DFT results

1. GaN, Be_Ga-Zn_Ga, charge -1, spin 1/2, about C1 symmetry, nucleus: Ga with 4 N at 1.94 to 1.97 Å, 3.45 Å from the atom with the most spin: PBEsol on HSE06 geometries e²qQ/h for ⁶⁹Ga -9.53 MHz, Voronoi spin population of the atom -0.001 electrons
2. isolated slab with 6 metal-atom layers built from bulk P21/c HfO₂ in the (-111) orientation, with 2 H2O taken up on each face, doped with 1 Ti for Hf per 44 Å² cell, dopants in the middle layers: r2SCAN+rVV10 (remark: not checked against measurements; sensitive to the arrangement of H; the k-mesh can miss a band edge) higher of the two faces' vacuum levels minus the valence band edge energy 6.54 eV, ionization potential (IP) at the face with the lower vacuum level 6.44 eV, χ (face with higher E_vac) 3.19 eV, electron affinity relative to the lower of the film's two vacuum levels 3.09 eV, calculated bandgap energy (counting any surface states) 3.34 eV